Task: estimate the rVV10 result for TaW2ReSe8 (#25) (remark: doubtful: the cells may be in different spin or electronic states, so their differences needn't come from the stated change).
Answer: density of states N(E) averaged over approximately EF ± 0.4 eV 0.415 states/eV per atom, isotropic shear modulus μ (Hill approximation) 31.19 GPa and Young's modulus E in the Hill approximation 77.31 GPa

Q: What does PBEsol give for Ir2PtAl3 (#123)?
A: The density of states N(E) averaged over approximately EF ± 0.4 eV is 0.216 states/eV per atom, the isotropic shear modulus μ (Hill approximation) is 99.64 GPa, the Young's modulus E in the Hill approximation is 260.9 GPa, the elastic stiffness constant C11 is 415.1 GPa, the elastic stiffness constant C12 is 107.0 GPa and the elastic stiffness constant C13 is 186.8 GPa.

Task: estimate the HISS result for La2Pd2Pt2AgGa3 (#24).
Answer: density of states N(E) averaged over approximately EF ± 0.4 eV 0.440 states/eV per atom

Q: What does HSE06 give for the point defect As_Si (5-fold site) in Mg5Si3 (#69) (on 1 of 12 sublattice sites)?
A: The density of states N(E) averaged over approximately EF ± 0.4 eV is 0.229 states/eV per atom.

Q: What does HISS give for PtAu3 (P-6m2) (remark: doubtful)?
A: The density of states N(E) averaged over approximately EF ± 0.4 eV is 0.325 states/eV per atom.

Q: What does HSE06 give for the point defect Ge_Al in LaZn2Al2 (#139) (on 1 of 10 sublattice sites)?
A: The density of states N(E) averaged over approximately EF ± 0.4 eV is 0.234 states/eV per atom.

Task: estimate the WC result for a neutral Ti-on-Pd antisite in TiRh2Pd (P4/mmm) (32-atom cell).
Answer: density of states N(E) averaged over approximately EF ± 0.4 eV 0.789 states/eV per atom

Task: estimate the rSCAN result for the point defect W_Si in Hf2Si (#140) (on 1 of 8 sublattice sites).
Answer: density of states N(E) averaged over approximately EF ± 0.4 eV 0.619 states/eV per atom

Q: What does PBEsol give for Pt5AgZn4 (P4/mmm)?
A: The density of states N(E) averaged over approximately EF ± 0.4 eV is 0.273 states/eV per atom.

Q: What does N12 give for YZrBi (#139)?
A: The density of states N(E) averaged over approximately EF ± 0.4 eV is 0.977 states/eV per atom.

Q: What does r²SCAN give for the point defect Cd_V in VIr3 (#221) (on 1 of 8 sublattice sites)?
A: The density of states N(E) averaged over approximately EF ± 0.4 eV is 0.601 states/eV per atom.

Q: What does BEEF-vdW give for Sc2AuAl3 (#194)?
A: The density of states N(E) averaged over approximately EF ± 0.4 eV is 0.786 states/eV per atom.

Task: estimate the PBEsol result for the point defect Cu_Pt in Co2Pt (#164) (doped with 25% copper).
Answer: density of states N(E) averaged over approximately EF ± 0.4 eV 0.942 states/eV per atom, spin polarization near the Fermi level -59.63 %, M_tot per cell 14.51 μ_B and maximum atom-resolved spin moment 1.818 μ_B

Task: estimate the PBEsol result for Y9Al3N2 (#164).
Answer: density of states N(E) averaged over approximately EF ± 0.4 eV 0.651 states/eV per atom

Task: estimate the PBEsol result for the point defect Pt_Zr⁰ in Zr4PtSi (#124) (simulation box of 24 atoms).
Answer: density of states N(E) averaged over approximately EF ± 0.4 eV 0.907 states/eV per atom

Task: estimate the r²SCAN result for the point defect Li_Cu in Sr2Pt4CuAl3 (#115) (on 1 of 4 sublattice sites).
Answer: density of states N(E) averaged over approximately EF ± 0.4 eV 0.420 states/eV per atom

Q: What does PBEsol give for Ba4ZnAg3Pb4 (#44)?
A: The density of states N(E) averaged over approximately EF ± 0.4 eV is 0.801 states/eV per atom.

Q: What does HSEsol give for Sn7Ge4Si (#156)?
A: The density of states N(E) averaged over approximately EF ± 0.4 eV is 0.067 states/eV per atom.

Q: What does r²SCAN+rVV10 give for the point defect Sc_Y in YPtP (#187) (on 1 of 12 sublattice sites)?
A: The density of states N(E) averaged over approximately EF ± 0.4 eV is 0.357 states/eV per atom.

Task: estimate the LDA result for the point defect Li_Cu (4-fold site) in Sr2AgCu3As4 (#21) (on 1 of 9 sublattice sites).
Answer: density of states N(E) averaged over approximately EF ± 0.4 eV 0.342 states/eV per atom

Task: estimate the r²SCAN+SOC result for the point defect V_Te⁰ (next to 6 Te) in SbTe5 (#10) (simulation box of 48 atoms).
Answer: density of states N(E) averaged over approximately EF ± 0.4 eV 0.426 states/eV per atom

Task: estimate the r²SCAN result for a neutral C vacancy in Mn4AuC2As (P-6m2) (32-atom cell).
Answer: density of states N(E) averaged over approximately EF ± 0.4 eV 0.439 states/eV per atom, spin polarization near the Fermi level -25.08 %, M_tot per cell 42.83 μ_B and maximum atom-resolved spin moment 3.207 μ_B

Q: What does r²SCAN give for the point defect V_Sr⁰ (site 1 of 4) in Sr6IrRh (#38) (simulation box of 24 atoms)?
A: The density of states N(E) averaged over approximately EF ± 0.4 eV is 0.592 states/eV per atom.

Task: estimate the r²SCAN+D3(BJ) result for Ti4V3C2N5 (#2).
Answer: density of states N(E) averaged over approximately EF ± 0.4 eV 0.458 states/eV per atom

Q: What does r²SCAN give for SnSi4C2Ge3 (#8)?
A: The density of states N(E) averaged over approximately EF ± 0.4 eV is 0.137 states/eV per atom.

Task: estimate the r²SCAN result for Ag substituting for Ni (site 3 of 4) in Ni9ZnGa2 (P4/mmm) (1 in 36).
Answer: density of states N(E) averaged over approximately EF ± 0.4 eV 0.729 states/eV per atom, spin polarization near the Fermi level -52.84 %, M_tot per cell 12.76 μ_B and maximum atom-resolved spin moment 0.537 μ_B

Q: What does PBEsol give for the point defect Sr_Ba in BaIn4Ga3 (#123) (on 1 of 4 sublattice sites)?
A: The density of states N(E) averaged over approximately EF ± 0.4 eV is 0.338 states/eV per atom.

Task: estimate the r²SCAN result for the point defect Ni_Cu⁰ in Ni3CuO (#221) (simulation box of 40 atoms).
Answer: density of states N(E) averaged over approximately EF ± 0.4 eV 0.915 states/eV per atom, spin polarization near the Fermi level -32.54 % and maximum atom-resolved spin moment 1.113 μ_B

Q: What does LDA give for La4GeP2 (#63)?
A: The density of states N(E) averaged over approximately EF ± 0.4 eV is 0.679 states/eV per atom.

Q: What does PBEsol give for Y6In2CO (#225)?
A: The density of states N(E) averaged over approximately EF ± 0.4 eV is 0.390 states/eV per atom.

Q: What does HSE06 give for D022 Pd3In?
A: The density of states N(E) averaged over approximately EF ± 0.4 eV is 0.286 states/eV per atom.

Q: What does r²SCAN+SOC give for the point defect V_Ga⁰ in ZrRuCoGa (#216) (simulation box of 32 atoms)?
A: The density of states N(E) averaged over approximately EF ± 0.4 eV is 0.462 states/eV per atom.